{"compound": "Hf2VC2N", "space_group": "Imm2", "system": "on the lattice of Hf2NbC2N", "method": "r2SCAN+SOC", "density of states within about 0.2 eV of the Fermi energy [states/eV per atom]": 0.432}
{"compound": "NbW3S5Te3", "space_group": "P3m1", "system": "+1.5% biaxial strain in the (0001) plane", "method": "r2SCAN+D3(BJ)", "unit-cell edge length a [Å]": 3.385, "lattice parameter c [Å]": 25.76, "crystal density [g cm⁻³]": 7.716, "⟨dNN⟩ [Å]": 2.516, "minimum first-shell coordination distance d_min of W [Å]": 2.428, "maximum first-shell W–neighbour separation r_max [Å]": 2.720}
{"compound": "Pt8Cu", "space_group": "No. 139", "method": "SOGGA", "density of states within about 0.2 eV of the Fermi energy [states/eV per atom]": 1.277}
{"compound": "ZnGa2S2TeSe", "space_group": "No. 1", "method": "hybrid DFT (HSE06)", "unit-cell edge length a [Å]": 5.578, "lattice parameter b [Å]": 5.601, "lattice parameter c [Å]": 6.591, "crystal density [g cm⁻³]": 4.620, "⟨dNN⟩ [Å]": 2.370}
{"compound": "MgCd4Se5", "space_group": "I-4", "method": "DFT-PBEsol", "unit-cell edge length a [Å]": 9.579, "lattice parameter c [Å]": 6.058, "crystal density [g cm⁻³]": 5.191, "⟨dNN⟩ [Å]": 2.603}
{"compound": "D019 Ti3Sn", "space_group": "No. 194", "system": "+1.5% uniaxial strain along [0001]", "method": "v2-sregTM", "remark": "doubtful: the average over energy may be far from the value at the Fermi level itself, and can even change the other way", "density of states within about 0.2 eV of the Fermi energy [states/eV per atom]": 1.106}
{"compound": "Cu2CdHfSe4", "space_group": "No. 42", "method": "DFT (r2SCAN)", "unit-cell edge length a [Å]": 8.271, "lattice parameter b [Å]": 8.279, "lattice parameter c [Å]": 11.38, "crystal density [g cm⁻³]": 6.256, "⟨dNN⟩ [Å]": 2.476}
{"compound": "Sr3V2O8", "space_group": "No. 5", "system": "-0.8% biaxial strain in the (001) plane", "method": "DFT-PBEsol", "unit-cell edge length a [Å]": 9.603, "lattice parameter b [Å]": 5.532, "lattice parameter c [Å]": 7.439, "crystal density [g cm⁻³]": 4.587, "⟨dNN⟩ [Å]": 1.883, "minimum first-shell coordination distance d_min of V [Å]": 1.701}
{"compound": "Sr2ScAgO6", "space_group": "No. 225", "method": "MACE-MPA-0 (machine-learned potential)", "volume [Å3/atom]": 13.5}
{"compound": "Hf2VS5Te", "space_group": "P3m1", "method": "r2SCAN+rVV10", "volume [Å3/atom]": 21.9}
{"compound": "In3Al2P5", "space_group": "No. 12", "system": "+2.4% biaxial strain in the (001) plane, other dimensions held", "method": "GAM", "density of states within about 0.2 eV of the Fermi energy [states/eV per atom]": 0.477}
{"compound": "TlScF6", "space_group": "R-3", "method": "DFT-PBEsol", "Voigt–Reuss–Hill shear modulus [GPa]": 16.32, "polycrystalline Young's modulus (Hill) [GPa]": 32.62, "C11 [GPa]": 29.60, "C12 [GPa]": -12.92, "C13 [GPa]": 11.20}
{"compound": "La2YIn3S6", "space_group": "No. 12", "method": "optB88-vdW", "electron effective mass m* [m₀]": 0.80}
{"compound": "Ba3CdO4", "space_group": "No. 65", "method": "DFT-PBEsol", "electron effective mass m* [m₀]": 0.32}
{"compound": "InMnVF6", "space_group": "No. 149", "method": "DFT-PBEsol", "maximum site-projected spin moment [Bohr magnetons]": 4.421}
{"compound": "CrAl3", "space_group": "No. 139", "method": "DFT (r2SCAN)", "remark": "not the ground state", "density of states within about 0.2 eV of the Fermi energy [states/eV per atom]": 0.315, "DOS spin polarization near EF [%]": -15.26, "maximum site-projected spin moment [Bohr magnetons]": 2.832}
{"compound": "C5H4F2OS2", "space_group": "C2/c", "system": "+0.5% biaxial strain in the (100) plane", "method": "HSE06+D3", "calculated min. direct gap [eV]": 4.533}
{"compound": "CuIn2SbSe2", "space_group": "I-4m2", "method": "MACE-MPA-0 (machine-learned potential)", "bulk modulus K [GPa]": 46}
{"compound": "Sc2Rh4CdAl", "space_group": "No. 123", "method": "hybrid DFT (HSE06)", "remark": "without LO-TO splitting", "maximum zone-center phonon frequency (no LO-TO splitting) [cm⁻¹]": 331}
{"compound": "Nb2Ni2GeSi", "space_group": "Pmc21", "method": "DFT-PBEsol", "E_form [eV/atom]": -0.69}
{"compound": "Fe11Si", "space_group": "No. 65", "method": "SevenNet-0 (machine-learned potential)", "Voigt–Reuss–Hill shear modulus [GPa]": 54.58, "polycrystalline Young's modulus (Hill) [GPa]": 146.2, "Poisson's ratio (Voigt–Reuss–Hill average)": 0.340, "vL (polycrystal) [km/s]": 5.410, "shear sound speed (polycrystalline) [km/s]": 2.666, "elastic Debye temperature θD [K]": 393.9}
{"compound": "Rb2ReCl6", "space_group": "No. 225", "system": "on the lattice of K2ReCl6", "method": "DFT-PBEsol", "magnetization M [μB/atom]": 0.33}
{"compound": "TiNiAgAl", "space_group": "No. 216", "method": "vdW-DF-cx", "density of states within about 0.2 eV of the Fermi energy [states/eV per atom]": 0.581, "Fermi velocity averaged over the Fermi surface [10⁵ m/s]": 2.199}
{"compound": "Ni3Pt4Cu", "space_group": "No. 123", "method": "PBEsol+DMFT", "maximum long-time d-shell magnetic moment in the paramagnetic phase [Bohr magnetons]": 0.340, "largest instantaneous d-shell magnetic moment [Bohr magnetons]": 1.062, "ratio of the quasiparticle effective mass to the band mass": 1.533}
{"compound": "Mo2S2SeTe", "space_group": "No. 156", "system": "-3% biaxial strain in the (0001) plane", "method": "rev-vdW-DF2", "electron effective mass m* [m₀]": 0.49}
{"compound": "CClN", "space_group": "Imm2", "method": "r2SCAN+D3(BJ)", "remark": "doubtful", "unit-cell edge length a [Å]": 3.807, "lattice parameter b [Å]": 6.024}
{"compound": "LiNbIrAl", "space_group": "No. 216", "method": "HISS", "volume [Å3/atom]": 14.2}
{"compound": "Te2SbAsCl2", "space_group": "Cm", "method": "HSE06+D3(BJ)", "calculated band gap Eg [eV]": 1.24}
{"compound": "Pd3S", "space_group": "No. 63", "system": "+2% biaxial strain in the (010) plane", "method": "hybrid DFT (HSE06)", "density of states within about 0.2 eV of the Fermi energy [states/eV per atom]": 0.211}
{"compound": "Cu2InAlSe4", "space_group": "No. 39", "method": "PET-OMat-S (machine-learned potential)", "Voigt–Reuss–Hill shear modulus [GPa]": 22.51, "polycrystalline Young's modulus (Hill) [GPa]": 59.55, "highest zone-center phonon frequency of the computed cell [cm⁻¹]": 362.9, "total-energy difference E − E(ordered I-42m) [meV/atom]": 30.55, "Poisson's ratio (Voigt–Reuss–Hill average)": 0.323, "vL (polycrystal) [km/s]": 4.109}
{"compound": "HoSCl", "space_group": "Pmmn", "method": "rev-vdW-DF2", "magnetization M [μB/atom]": 1.33}
{"compound": "V4Mo3Mn", "space_group": "No. 123", "method": "SevenNet-0 (machine-learned potential)", "lowest optical phonon frequency at Γ (imaginary shown as negative) [cm⁻¹]": 39.54}